crystal & symmetry & method & result \\
\hline
YPt2 & Fd-3m & GGA-PBEsol & phonon-limited resistivity at 300 K along the best direction 53.73 μΩ cm; ratio of the highest to the lowest resistivity by direction 1.00; resistivity at 300 K of a square wire 8 nm wide 71.0 μΩ cm \\
CaZn2Al2 & I4/mmm & GGA-PBEsol & phonon-limited resistivity at 300 K along the best direction 7.74 μΩ cm; ratio of the highest to the lowest resistivity by direction 1.26; phonon-limited resistivity at 77 K by Ziman's formula 1.12 μΩ cm; rise of the phonon-limited resistivity with temperature at 300 K 0.38 % per K; Drude lifetime of the electrons at 300 K 14.8 fs; plasma energy in PBEsol 6.31 eV \\
Ca2MgPd3 & R-3m & GGA-PBEsol & phonon-limited resistivity at 300 K along the best direction 5.67 μΩ cm; ratio of the highest to the lowest resistivity by direction 1.81; phonon-limited resistivity at 77 K by Ziman's formula 1.49 μΩ cm; rise of the phonon-limited resistivity with temperature at 300 K 0.35 % per K; Drude lifetime of the electrons at 300 K 29.5 fs; plasma energy in PBEsol 4.53 eV \\
SrLaO$_2$ & P4/nmm & GGA-PBEsol & phonon-limited resistivity at 300 K along the best direction 21.83 μΩ cm; ratio of the highest to the lowest resistivity by direction 17.04; resistivity at 300 K of a square wire 8 nm wide 38.6 μΩ cm \\
HfCo2B2 & I4/mmm & GGA-PBEsol & phonon-limited resistivity at 300 K along the best direction 4.63 μΩ cm; ratio of the highest to the lowest resistivity by direction 2.30; resistivity at 300 K of a square wire 8 nm wide 10.6 μΩ cm \\
HfZr$_3$Os$_4$ & I4/mmm & GGA-PBEsol & phonon-limited resistivity at 300 K along the best direction 3.82 μΩ cm; ratio of the highest to the lowest resistivity by direction 1.02 \\
Lu3Ru3GeAs2 & P-62m & r²SCAN & phonon-limited resistivity at 300 K along the best direction 5.02 μΩ cm; ratio of the highest to the lowest resistivity by direction 39.61; phonon-limited resistivity at 77 K by Ziman's formula in r2SCAN 2.56 μΩ cm; rise of the phonon-limited resistivity with temperature at 300 K in r2SCAN 0.355 % per K; Drude lifetime of the electrons at 300 K in r2SCAN 25.8 fs; plasma energy in r2SCAN 3.64 eV \\
ThGe & Fm-3m & GGA-PBEsol & phonon-limited resistivity at 300 K along the best direction 28.68 μΩ cm; ratio of the highest to the lowest resistivity by direction 1.00; phonon-limited resistivity at 77 K by Ziman's formula 4.73 μΩ cm; rise of the phonon-limited resistivity with temperature at 300 K 0.357 % per K; Drude lifetime of the electrons at 300 K 50.7 fs; plasma energy in PBEsol 1.83 eV \\
K$_5$Li$_5$Sb$_2$ & P-3m1 & GGA-PBEsol & phonon-limited resistivity at 300 K along the best direction 11.97 μΩ cm; ratio of the highest to the lowest resistivity by direction 5.55; phonon-limited resistivity at 77 K by Ziman's formula 3.62 μΩ cm; rise of the phonon-limited resistivity with temperature at 300 K 0.345 % per K; Drude lifetime of the electrons at 300 K 38.4 fs; plasma energy in PBEsol 2.78 eV \\
Th$_2$Sb$_2$AsS & Pmma & r²SCAN & phonon-limited resistivity at 300 K along the best direction 9.70 μΩ cm \\
Ni2Po2Cl & R-3m & GGA-PBEsol & phonon-limited resistivity at 300 K along the best direction 18.53 μΩ cm; ratio of the highest to the lowest resistivity by direction 9.13; phonon-limited resistivity at 77 K by Ziman's formula 5.16 μΩ cm; rise of the phonon-limited resistivity with temperature at 300 K 0.35 % per K; Drude lifetime of the electrons at 300 K 15.4 fs; plasma energy in PBEsol 3.47 eV \\
LaNi$_2$Al$_3$ & P6/mmm & r²SCAN & phonon-limited resistivity at 300 K along the best direction 19.97 μΩ cm; ratio of the highest to the lowest resistivity by direction 1.52; phonon-limited resistivity at 77 K by Ziman's formula in r2SCAN 4.39 μΩ cm; rise of the phonon-limited resistivity with temperature at 300 K in r2SCAN 0.361 % per K; Drude lifetime of the electrons at 300 K in r2SCAN 7.9 fs; plasma energy in r2SCAN 4.90 eV \\
ScHf$_2$ZrN$_4$ & P4/mmm & GGA-PBEsol & phonon-limited resistivity at 300 K along the best direction 10.03 μΩ cm; ratio of the highest to the lowest resistivity by direction 1.00; phonon-limited resistivity at 77 K by Ziman's formula 0.88 μΩ cm; rise of the phonon-limited resistivity with temperature at 300 K 0.45 % per K; Drude lifetime of the electrons at 300 K 7.7 fs; plasma energy in PBEsol 7.95 eV \\
Ca3Al2Ge2 & Immm & GGA-PBEsol & phonon-limited resistivity at 300 K along the best direction 26.14 μΩ cm; ratio of the highest to the lowest resistivity by direction 10.83; phonon-limited resistivity at 77 K by Ziman's formula 6.69 μΩ cm; rise of the phonon-limited resistivity with temperature at 300 K 0.36 % per K; Drude lifetime of the electrons at 300 K 16.9 fs; plasma energy in PBEsol 2.61 eV \\
NbBC & Cmcm & GGA-PBEsol & phonon-limited resistivity at 300 K along the best direction 9.39 μΩ cm; ratio of the highest to the lowest resistivity by direction 13.11; phonon-limited resistivity at 77 K by Ziman's formula 1.39 μΩ cm; rise of the phonon-limited resistivity with temperature at 300 K 0.43 % per K; Drude lifetime of the electrons at 300 K 8.0 fs; plasma energy in PBEsol 6.37 eV \\
TaIr$_2$Zn & I4/mmm & GGA-PBEsol & phonon-limited resistivity at 300 K along the best direction 4.03 μΩ cm; ratio of the highest to the lowest resistivity by direction 5.93; phonon-limited resistivity at 77 K by Ziman's formula 1.64 μΩ cm; rise of the phonon-limited resistivity with temperature at 300 K 0.352 % per K; Drude lifetime of the electrons at 300 K 17.1 fs; plasma energy in PBEsol 5.63 eV \\
PbThTe & P4/nmm & r²SCAN & phonon-limited resistivity at 300 K along the best direction 9.24 μΩ cm; ratio of the highest to the lowest resistivity by direction 25.78; phonon-limited resistivity at 77 K by Ziman's formula in r2SCAN 2.82 μΩ cm; rise of the phonon-limited resistivity with temperature at 300 K in r2SCAN 0.34 % per K; Drude lifetime of the electrons at 300 K in r2SCAN 19.8 fs; plasma energy in r2SCAN 4.26 eV \\
VMnCo$_2$ & Fm-3m & GGA-PBEsol & phonon-limited resistivity at 300 K along the best direction 17.91 μΩ cm; mean spin polarisation of a current that phonons alone scatter -36 %; size of the mean spin polarisation of a current that phonons alone scatter 36 %; largest spin polarisation along any direction of a current that phonons alone scatter 36 % \\
Y2Al2I & P63/mmc & r²SCAN & phonon-limited resistivity at 300 K along the best direction 19.41 μΩ cm; ratio of the highest to the lowest resistivity by direction 12.71; phonon-limited resistivity at 77 K by Ziman's formula in r2SCAN 4.74 μΩ cm; rise of the phonon-limited resistivity with temperature at 300 K in r2SCAN 0.36 % per K; Drude lifetime of the electrons at 300 K in r2SCAN 17.4 fs; plasma energy in r2SCAN 3.17 eV \\
Y$_2$PBr$_2$ & P-3m1 & GGA-PBEsol & phonon-limited resistivity at 300 K along the best direction 18.60 μΩ cm; ratio of the highest to the lowest resistivity by direction 73.18; phonon-limited resistivity at 77 K by Ziman's formula 4.18 μΩ cm; rise of the phonon-limited resistivity with temperature at 300 K 0.37 % per K; Drude lifetime of the electrons at 300 K 15.9 fs; plasma energy in PBEsol 3.33 eV \\
Sn$_4$As$_3$ & R-3m & GGA-PBEsol & phonon-limited resistivity at 300 K along the best direction 13.97 μΩ cm; ratio of the highest to the lowest resistivity by direction 2.27; phonon-limited resistivity at 77 K by Ziman's formula 3.22 μΩ cm; rise of the phonon-limited resistivity with temperature at 300 K 0.35 % per K; Drude lifetime of the electrons at 300 K 9.5 fs; plasma energy in PBEsol 5.48 eV \\
MoAlSi & Fdd2 & GGA-PBEsol & phonon-limited resistivity at 300 K along the best direction 26.37 μΩ cm; ratio of the highest to the lowest resistivity by direction 1.53; phonon-limited resistivity at 77 K by Ziman's formula 3.16 μΩ cm; rise of the phonon-limited resistivity with temperature at 300 K 0.40 % per K; Drude lifetime of the electrons at 300 K 13.8 fs; plasma energy in PBEsol 3.36 eV \\
HfCuSiAs & P4/nmm & GGA-PBEsol & phonon-limited resistivity at 300 K along the best direction 12.67 μΩ cm; ratio of the highest to the lowest resistivity by direction 3.75; phonon-limited resistivity at 77 K by Ziman's formula 1.86 μΩ cm; rise of the phonon-limited resistivity with temperature at 300 K 0.40 % per K; Drude lifetime of the electrons at 300 K 24.5 fs; plasma energy in PBEsol 3.45 eV \\
CaNi$_3$Zn$_2$ & Cmmm & r²SCAN & phonon-limited resistivity at 300 K along the best direction 10.85 μΩ cm \\